Computed values

With r2SCAN+rVV10, we obtain for a tetragonal Hf₃Te₂(001)/cubic BN(100) junction a minimum interfacial distance of 2.91 Å.
With r2SCAN+rVV10, we obtain for P-62m Pd2Si(10-10) on Fm-3m K2O(110) a minimum interfacial distance of 1.63 Å and an interface dipole of 2.67 eV.
Calculations on Fm-3m Co2MnAl(100) on I4/mmm KrF2(101) with r2SCAN+rVV10 yield a minimum interfacial distance of 1.75 Å and an interface dipole of -1.94 eV.
Calculations on I41md NbP(001) on R-3m SrCeN2(10-14) with r2SCAN+rVV10 yield a minimum interfacial distance of 3.01 Å and an interface dipole of 1.55 eV.
Calculations on P3121 GeO2(10-10) on F-43m GaP(110) with r2SCAN+rVV10 yield a minimum interfacial distance of 1.83 Å.
With r2SCAN+rVV10, we obtain for Pn-3m SiC2N4(110) on Pm-3m CsPbCl3(110) a minimum interfacial distance of 3.28 Å.
With r2SCAN+rVV10, we obtain for R-3m PdCoO2(01-12) on F-43m InSb(100) a minimum interfacial distance of 2.18 Å.
With r2SCAN+rVV10, we obtain for Pbcn W2C(010) on R-3c AlF3(01-12) a minimum interfacial distance of 2.15 Å and an interface dipole of -1.51 eV.
With r2SCAN+rVV10, we obtain for P63/mmc CuS(0001) on P-3m1 Hf2N2S(0001) a minimum interfacial distance of 2.01 Å and an interface dipole of 0.06 eV.
Calculations on an orthorhombic Mo₂C(010)/orthorhombic Ca₂Ga₂O₅(010) junction with r2SCAN+rVV10 yield a minimum interfacial distance of 1.99 Å and an interface dipole of -0.12 eV.
With r2SCAN+rVV10, we obtain for an orthorhombic Mo₂C(010)/orthorhombic ScAlN₂(010) [wurtzite (10-10)] junction a minimum interfacial distance of 2.24 Å and an interface dipole of 1.83 eV.
With r2SCAN+rVV10, we obtain for P-3m1 SiTe2(10-10) on F-43m ZnSe(110) a minimum interfacial distance of 3.56 Å and an interface dipole of -0.07 eV.